trigonal cadmium niobium oxide (Cd3Nb6O11) (P-3m1, trigonal) by DFT-HSE06 => calculated band gap 1.20 eV
BeGeP2 (I-42d) by DFT-HSE06 => calculated band gap 1.62 eV
orthorhombic Ga2Na2GeS6 (Fdd2, orthorhombic) by r2SCAN+rVV10 => mass density 2.93 g cm⁻³, energy above the convex hull of competing phases -23 meV/atom, E_coh 3.77 eV per atom; vs measured: density 2.918 g/cm³ (orthorhombic, from X-ray cell)
orthorhombic Mn-Ir compound Mn2Ir (Cmcm, orthorhombic) by DFT-r2SCAN => elastic shear modulus 102 GPa, Young modulus 251 GPa
HoAlGe (Cmcm), (130) surface by r2SCAN+rVV10 => workfunction 4.08 eV
tetragonal Zr-Ir-In compound Zr2Ir2In (P4/mbm, tetragonal) by DFT-r2SCAN => mass density 11.94 g cm⁻³, energy above the convex hull of competing phases 13 meV/atom, E_coh 6.41 eV per atom, density of states at the Fermi level 0.51 per eV per atom
orthorhombic thorium cobalt carbide (Th2CoC) (Cmcm, orthorhombic) by DFT-r2SCAN => E_f -0.29 eV per atom
tetragonal FeCaSrO3Cl (P4/nmm, tetragonal) by DFT-r2SCAN => mass density 4.16 g cm⁻³, E_coh 5.23 eV per atom
orthorhombic barium titanium oxide (Ba4Ti3O10) (Fmm2, orthorhombic), (010) face by DFT-r2SCAN => ionization energy 3.29 eV
monoclinic barium neodymium aluminum oxide (Ba2NdAlO5) (P2_1, monoclinic) by r2SCAN+rVV10 => E_f -3.32 eV per atom
Sc5N4 (R-3m) by DFT-r2SCAN => mean atomic volume 12.9 Å³ per atom
(100) tetragonal Zr6Ge2O surface (P4/mnc, tetragonal) by DFT-r2SCAN => surface energy 1.66 J/m2
tetragonal AgTmTe2 by DFT-r2SCAN => bulk modulus 48 GPa
Zn4OTe3 (P-43m) by DFT-HSE06 => calculated band gap 0.30 eV
tetragonal ordered MgSe0.2S0.8 (I4/m, tetragonal) by r2SCAN+rVV10 => bulk modulus 78 GPa
monoclinic iron cobalt boride (FeCoB2) (P2_1/m, monoclinic), double counting: fixed, bands: r2scan, kelvin: 600 by r2SCAN+DMFT at 600 K with a fixed double counting (remark: with mostly assumed scattering) => κel (DMFT, PM phase, T = 600 K) 10.5 W m-1 K-1